DFT results

[r²SCAN+rVV10//rev-vdW-DF2] decomposition of surface-bound NH₂N to surface-bound NH₂ and nitrogen adatom on Rh(100) (remark: not checked against measurements): Δ_rE for separately adsorbed species = -1.56 eV